DFT results

compound, case, method, remark, adsorption energy difference from the bare surface (positive if weaker) [eV]
COOH(ads) on Rh(111) at a preadsorbed hfac coverage of 1.3 nm⁻², "1.57 nm² cell, hfac: hexafluoroacetylacetonate", rev-vdW-DF2, this method missed its lab check on clean surfaces; the clean surface's cell may differ in width, -0.19
(CH3)2NNH2 adsorbed on Ir(111) precovered with 7.8 NH per nm², 1.03 nm² cell, RPBE//rev-vdW-DF2, the same calculation in rev-vdW-DF2 missed its lab check on clean surfaces; the layer has a lower arrangement that the search missed; it binds differently on the clean surface, 0.39